First-principles data

atomic B on the Ni-terminated δ-Ni2Si(100) surface, axis order b < a < c, 1.9 nm⁻² of B, ground-state site; rev-vdW-DF2; lowest of three vibrational eigenfrequencies with only the B atom free to move 224 1/cm; middle of the three vibrational frequencies of B (host atoms fixed) 487 1/cm; wavenumber ν̃ of the highest of three localised boron vibrations in a static lattice 533 1/cm
B occupying a subsurface interstitial site under ferromagnetic Ni(100), B coverage of 1.8 atoms/nm², most favorable site 2.15 to 4.3 Å beneath the surface; rev-vdW-DF2; lowest of three vibrational eigenfrequencies with only the B atom free to move 617 1/cm; middle of the three vibrational frequencies of B (host atoms fixed) 666 1/cm; wavenumber ν̃ of the highest of three localised boron vibrations in a static lattice 669 1/cm
subsurface B_i at the Si-terminated C49-TiSi2(021) surface, axes a < c < b, 1.2 B atoms/nm², most stable site up to 2.37 Å deep; rev-vdW-DF2 (remark: the real surface would probably be partly covered by its own adatoms; metastable, as a structure with a displaced host atom lies lower); lowest of three vibrational eigenfrequencies with only the B atom free to move 495 1/cm; middle of the three vibrational frequencies of B (host atoms fixed) 663 1/cm; wavenumber ν̃ of the highest of three localised boron vibrations in a static lattice 774 1/cm
activated complex for boron diffusion into the (110) face of RuAl terminated by aluminum and ruthenium, B coverage 1.3 × 10¹⁴ cm⁻², lowest-energy adsorption site ↔ lowest-energy subsurface site no deeper than 2.15 Å; rev-vdW-DF2; ν⊥(B) (lower of two modes perpendicular to the path, fixed host) 579 1/cm; ν⊥(B) (higher of two modes perpendicular to the path, fixed host) 705 1/cm